DFT results

According to HSE06 + transition-state theory with r2SCAN prefactors, interstitial H in amorphous In-Hf oxide (In:Hf = 5:1) (155-atom sample no. 5) (remark: a learned potential made the glass; the activation energy is too high, to judge by measurements on In-Ga-Zn oxides) has an activation energy for defect diffusion (charge +1, 100–400 °C) of 1.02 eV and a log D_0 (base 10, D_0 in cm²/s) from the Arrhenius relation D = D_0 exp(-E_a/kT), q = +1, 100 to 400 °C of -1.4.
According to HSE06 (relaxed in HSE06) + transition-state theory with r2SCAN prefactors, interstitial H in amorphous In-Si oxide (In:Si = 14:1) (152-atom sample no. 5) (remark: a learned potential made the glass; the activation energy is too high, to judge by measurements on In-Ga-Zn oxides) has an activation energy for defect diffusion (charge +1, 100–400 °C) of 1.30 eV and a log D_0 (base 10, D_0 in cm²/s) from the Arrhenius relation D = D_0 exp(-E_a/kT), q = +1, 100 to 400 °C of -1.7.
At the HISS + transition-state theory with r2SCAN prefactors level, interstitial H in amorphous InGaZnO4 (168-atom sample no. 5) (remark: a learned potential made the glass; the activation energy is too high, to judge by measurements) shows an activation energy for defect diffusion (charge +1, 100–400 °C) of 1.09 eV and a log D_0 (base 10, D_0 in cm²/s) from the Arrhenius relation D = D_0 exp(-E_a/kT), q = +1, 100 to 400 °C of -2.7.
According to HSE06 + transition-state theory with r2SCAN prefactors, amorphous indium silicon oxide (In:Si = 5:1 in atomic ratio) with interstitial hydrogen (155-atom supercell, sample 3) (remark: a learned potential made the glass; the activation energy is too high, to judge by measurements on In-Ga-Zn oxides) has an activation energy for defect diffusion (charge +1, 100–400 °C) of 1.46 eV and a log D_0 (base 10, D_0 in cm²/s) from the Arrhenius relation D = D_0 exp(-E_a/kT), q = +1, 100 to 400 °C of -1.1.
At the HISS + transition-state theory with r2SCAN prefactors level, interstitial H in amorphous In-Al-Zn-O with an In:Al:Zn atomic ratio of 3:1:2 (mean of the samples) (remark: a learned potential made the glass; the activation energy is too high, to judge by measurements on In-Ga-Zn oxides) shows an activation energy for defect diffusion (charge +1, 100–400 °C) of 1.35 eV.
According to HSE06 + transition-state theory with r2SCAN prefactors, amorphous indium magnesium oxide (In:Mg = 5:1 in atomic ratio) with interstitial hydrogen (mean of the samples) (remark: a learned potential made the glass; the activation energy is too high, to judge by measurements on In-Ga-Zn oxides) has an activation energy for defect diffusion (charge +1, 100–400 °C) of 1.22 eV.
According to HSE06 + transition-state theory with r2SCAN prefactors, interstitial H in amorphous In-Ge oxide (In:Ge = 5:1) (155-atom sample no. 6) (remark: a learned potential made the glass; the activation energy is too high, to judge by measurements on In-Ga-Zn oxides) has an activation energy for defect diffusion (charge +1, 100–400 °C) of 1.00 eV and a log D_0 (base 10, D_0 in cm²/s) from the Arrhenius relation D = D_0 exp(-E_a/kT), q = +1, 100 to 400 °C of -2.2.
According to HSE06 (relaxed in HSE06) + transition-state theory with r2SCAN prefactors, interstitial H in amorphous In-Sn-Zn-O with an In:Sn:Zn atomic ratio of 1:1:1 (mean of the samples) (remark: a learned potential made the glass; the activation energy is too high, to judge by measurements on In-Ga-Zn oxides) has an activation energy for defect diffusion (charge +1, 100–400 °C) of 1.31 eV.
According to HSE06 + transition-state theory with r2SCAN prefactors, O vacancy in amorphous In–Zn–O with a cation ratio In:Zn of 1:3 (153-atom supercell, sample 1) (remark: a learned potential made the glass; not checked against measurements; corrected for the glass's own relaxation) has an activation energy for defect diffusion (charge +2, 100–400 °C) of 1.44 eV and a log D_0 (base 10, D_0 in cm²/s) from the Arrhenius relation D = D_0 exp(-E_a/kT), q = +2, 100 to 400 °C of -1.3.
At the HISS + transition-state theory with r2SCAN prefactors level, interstitial H in amorphous In-Sn-Zn-O with an In:Sn:Zn atomic ratio of 4:1:1 (mean of the samples) (remark: a learned potential made the glass; the activation energy is too high, to judge by measurements on In-Ga-Zn oxides) shows an activation energy for defect diffusion (charge +1, 100–400 °C) of 1.37 eV.
At the DD-PBE0 + transition-state theory with r2SCAN prefactors level, an O vacancy in amorphous In-Ga-Zn oxide (In:Ga:Zn = 10:1:1) (177-atom sample no. 1) (remark: a learned potential made the glass; not checked against measurements; a lower path may be missing) shows an activation energy for defect diffusion (charge +2, 100–400 °C) of 1.79 eV and a log D_0 (base 10, D_0 in cm²/s) from the Arrhenius relation D = D_0 exp(-E_a/kT), q = +2, 100 to 400 °C of -0.1.
According to HSE06 (relaxed in HSE06) + transition-state theory with r2SCAN prefactors, amorphous indium tungsten oxide (In:W = 14:1 in atomic ratio) with interstitial hydrogen (156-atom supercell, sample 5) (remark: a learned potential made the glass; the activation energy is too high, to judge by measurements on In-Ga-Zn oxides) has an activation energy for defect diffusion (charge +1, 100–400 °C) of 1.38 eV and a log D_0 (base 10, D_0 in cm²/s) from the Arrhenius relation D = D_0 exp(-E_a/kT), q = +1, 100 to 400 °C of -0.8.